First-principles data

| compound | symmetry | system | method | energy above the competing phase assemblage in the local-density approximation [meV atom⁻¹] |
|---|---|---|---|---|
| CaPd₄Te₂ | #136 | compare: mixture | LDA against the same mixture relaxed again | 0.0 |